dielectric-dependent r²SCAN hybrid on r²SCAN geometries gives perfect 60° dislocation with an interstitial Pd at its core, in cubic silicon (Si) (space group Fd-3m) (Burgers vector 1/2⟨110⟩, line along ⟨110⟩, glide plane (111), core structure: glide set, with a 5/7 ring and its core atoms paired along the line, one defect per 15.4 Å of line) (remark: the same calculation in r2SCAN missed its lab check) a segregation energy to the dislocation for charge state 0, sign chosen so that positive means attraction of 0.99 eV.
DFT-r2SCAN gives N_i at the C-terminated core of the 90° Shockley partial in cubic silicon carbide (SiC) (space group F-43m) (Burgers vector 1/6⟨112⟩, line along ⟨110⟩, glide plane (111), core structure: glide set, with the double-period reconstruction, one defect per 12.3 Å of line) (remark: this method missed its lab check in Si) a defect–dislocation binding energy at EF = EV + 0.52 eV, positive for attraction of 4.55 eV and a defect–dislocation binding energy at EF = EV + 1.72 eV, positive for attraction of 4.42 eV.
DFT-r2SCAN predicts that Ga-site Cu at the As core of the vacancy-type Frank partial dislocation in cubic gallium arsenide (GaAs) (space group F-43m) (b = 1/3⟨111⟩, line direction ⟨110⟩, stacking fault on (111), lowest-energy core structure found, one defect per 16.0 Å of dislocation line) (remark: this method missed its lab check in Si) has a binding energy to the dislocation (positive = attractive) for a mid-gap Fermi level, charge state 0 at the core and -2 in the bulk of 0.96 eV, a segregation energy to the dislocation for charge state 0, sign chosen so that positive means attraction of 1.40 eV, a segregation energy to the dislocation for charge state -1, sign chosen so that positive means attraction of 0.68 eV and a segregation energy to the dislocation for charge state -2, sign chosen so that positive means attraction of 0.63 eV.